Simulation summary

* GaAs (gallium arsenide) (space group #216), Sn_Ga at the Ga core of the Frank partial bounding an intrinsic stacking fault, Burgers vector b = 1/3⟨111⟩, dislocation line ∥ ⟨110⟩, stacking fault plane (111), most stable core found, defect spacing along the line 16.0 Å: HSE06 on r2SCAN geometries (remark: not checked against measurements) lowest-formation-energy charge state in the dislocation core, EF at midgap 1 e, equilibrium charge state q in the bulk for EF = E_VBM + Eg/2 1 e
* unmodified titanium (0001), ordered monolayer of the amine C18H39N (R-NH2 → RNH2*, R = octadecyl), 2-molecule cell, 5.39 molecules/nm²: rev-vdW-DF2 (remark: this kind of calculation missed its lab check; r2SCAN+rVV10's magnetism here may be an artefact; such changes were mostly too negative; without spin, though the layer may be magnetic; its size may be too small, as electrons may leak into the layer) ΔΦ -2.87 eV